First-principles data

Compound; Symmetry; Method; Formation energy [eV per atom]
NbWIr6; P-6m2; DFT-r2SCAN; -0.5
Al3In3P2N3Sb; #25; OFR2; -0.3
Sc3Se2S; #71; MACE-MPA-0 (machine-learned potential); -1.7
Hg2Be3S4Se; I-4m2; PET-MAD-S 1.6 (machine-learned potential); -0.7